Computed values

Within r2SCAN+rVV10 with HSE06 band edges, hexagonal C(0001) deposited on emplectite BiCuS$_{2}$(001) (remark: this method failed a lab check: a barrier's change between two metals on one substrate) is found to have an electron barrier of -0.139 eV and a hole barrier of 1.34 eV.